DFT results

compound & system & method & remark & harmonic wavenumber [cm-1] \\
\hline
α-cristobalite SiO$_{2}$(101) surface with 4.9 single silanol groups per nm² & gain peak (mostly the bend of OH bonded to Al and Si) in the infrared difference spectrum (after less before, reacting groups only, field normal to the surface, 20 cm-1 line width) of the step O-SiMe3* + AlMe3 → O-AlMe2* + SiMe4 (earlier: SiMe3(NMe2) binds at O-H and loses NMe2 as HNMe2), 1.6 nm² cell & r²SCAN+rVV10 & such values missed their lab check in r2SCAN+rVV10; the product may have lower forms & 1172 \\